Simulation summary

PBEsol gives tetragonal NbRu<sub>3</sub> in #139 a density of states within about 0.2 eV of the Fermi level of 1.050 states/eV per atom and a mean Fermi velocity of 4.444 10⁵ m/s.
r2SCAN+D3(BJ) predicts that rhombohedral TiV<sub>3</sub>Te<sub>8</sub> in #166 (spin-parallel state) has a volume of 26.7 Å³/atom.
r2SCAN predicts that tetragonal CuIn<sub>5</sub> in #123 (-4.5% biaxial strain parallel to (100)) (remark: doubtful) has an energy relative to the unstrained cell of 16.35 meV/atom.
MS2 predicts that tetragonal VNi in #129 has a density of states within about 0.2 eV of the Fermi level of 0.782 states/eV per atom and a mean Fermi velocity of 2.926 10⁵ m/s.
r2SCAN predicts that tetragonal SrYFe<sub>2</sub>O<sub>5</sub> in #123 has a density of 5.551 g/cm³, a mean distance to the nearest neighbour of 2.097 Å, a lattice constant a of 3.879 Å, a lattice constant c of 7.321 Å and a mean distance from the Sr site to its 12 nearest neighbours of 2.887 Å.
BEEF-vdW gives orthorhombic Co<sub>2</sub>Ni<sub>3</sub>Al<sub>3</sub> in #38 (at 10 gigapascals) a magnetic moment of 0.14 μB/atom.
PET-OMAD-S (machine-learned potential) gives rhombohedral ordered Mg<sub>0.25</sub>Hg<sub>0.75</sub>S in #160 a lowest optical phonon at the zone centre (negative if imaginary) of 19.25 cm⁻¹.
r2SCAN+rVV10 gives Nb3Ru5Ir4 in Pmmm a density of states within about 0.4 eV of the Fermi level of 0.787 states/eV per atom.
MACE-MPA-0 (machine-learned potential) gives tetragonal V<sub>5</sub>Ga<sub>4</sub> in #139 a volume of 14.2 Å³/atom.
HSE06 gives trigonal CsCaSbCl<sub>6</sub> in #149 (-0.5% biaxial strain parallel to (0001)) a calculated band gap of 4.44 eV.
r2SCAN+rVV10 gives orthorhombic C<sub>3</sub>H<sub>3</sub>IO<sub>2</sub> in #64 (at 2 gigapascals) a hole mass (harmonic mean over directions) of 2.166 m_e.
r2SCAN+rVV10 predicts that rhombohedral LiLa<sub>2</sub>FeO<sub>6</sub> in #148 (-2% biaxial strain parallel to (11-20)) (remark: not the ground state) has a largest spin moment on one atom of 2.422 μB, an energy relative to the unstrained cell of 7.779 meV/atom and a mean in-plane stress, positive in tension of -5.960 GPa.
r2SCAN gives Ba2TlNbO6 in R-3 an energy relative to the I4/m structure of 0.18 meV/atom.
PET-OMat-S (machine-learned potential) predicts that orthorhombic KCr<sub>2</sub>F<sub>7</sub> in #65 (remark: not the ground state; without LO-TO splitting) has a highest zone-center phonon of 561 cm-1.
PBEsol gives Mo2WSi3C6 in P3m1 a volume of 11.4 Å³/atom.
HSE06+D3 gives monoclinic C<sub>2</sub>H<sub>4</sub>N<sub>2</sub>Se<sub>2</sub> in #14 a lattice constant a of 4.191 Å, a lattice constant b of 8.377 Å, a lattice constant c of 8.343 Å, a density of 2.549 g/cm³, a mean distance to the nearest neighbour of 1.205 Å and a β of the conventional cell of 107.8 °.
r2SCAN-L predicts that ReTa₄Se₁₀ in Cm (remark: doubtful: it includes the strain energy of another functional's geometry) has a formation energy of -0.80 eV/atom.
HSE12s gives In2GaSb3 in C2/c a calculated band gap of 0.00 eV.
PBEsol predicts that cubic Ti<sub>3</sub>Mg in #221 has a volume of 17.3 Å³/atom.
r2SCAN predicts that Zr<sub>2</sub>GeC MAX phase has a density of states within about 0.2 eV of the Fermi level of 0.361 states/eV per atom, a shear modulus (Hill average) of 91.72 GPa, a Young's modulus (Hill average) of 229.2 GPa, an elastic constant C11 of 263.0 GPa, an elastic constant C12 of 83.65 GPa and an elastic constant C13 of 103.0 GPa.
HSE06 predicts that SrSnS3 in Cmcm has an electron effective mass of 0.19 m_e.
HSE06+D3 gives triclinic Nb<sub>2</sub>O<sub>5</sub> in #2 (at 16 gigapascals) a longest distance from O to its first shell of neighbours of 2.181 Å and a change in volume of -22.83 %.
EAM (force field) predicts that tetragonal NiCu<sub>4</sub>Al<sub>2</sub> in #107 (remark: doubtful: it relaxed to a cell whose proportions differ from the given one's by over 8%) has a lowest optical phonon at the zone centre (negative if imaginary) of 77.04 cm⁻¹.
MACE-MPA-0 (machine-learned potential) gives monoclinic Ca<sub>3</sub>RhCu in #11 (+1.6% biaxial strain parallel to (100)) a volume of 25.6 Å³/atom.
HISS predicts that hexagonal TiNb<sub>2</sub>AlC<sub>2</sub> in #194 has a volume of 12.8 Å³/atom.
r2SCAN predicts that trigonal Cd<sub>6</sub>S<sub>2</sub>SeTe<sub>3</sub> in #156 has a volume of 30.8 Å³/atom.
PBEsol gives orthorhombic Au<sub>3</sub>In<sub>2</sub> in #70 (remark: doubtful: it relaxed to a cell whose proportions differ from the given one's by over 8%) a formation energy of -0.10 eV/atom.
r2SCAN gives cubic Co<sub>4</sub>CuSe<sub>8</sub> in #216 (uniaxially strained by +2.4% along [001]) a density of 6.372 g/cm³, a mean distance to the nearest neighbour of 2.346 Å, a shortest distance from Cu to its first shell of neighbours of 2.344 Å, a longest distance from Cu to its first shell of neighbours of 2.344 Å and a mean transverse strain of -0.817 %.
PET-OMat-S (machine-learned potential) predicts that orthorhombic Fe<sub>7</sub>Mn in #47 has a lowest optical phonon at the zone centre (negative if imaginary) of 109.0 cm⁻¹.
MACE-MPA-0 (machine-learned potential) predicts that rhombohedral Sr<sub>2</sub>ZnAsPO<sub>8</sub> in #160 has a volume of 13.1 Å³/atom.
PET-OMat-S+D3(BJ) (machine-learned potential) gives trigonal Ga<sub>3</sub>As<sub>2</sub>Sb in #157 a formation energy of -0.20 eV/atom.
r2SCAN gives orthorhombic Sc<sub>2</sub>Ni<sub>2</sub>Ge<sub>3</sub> in #63 a calculated band gap of 0.00 eV.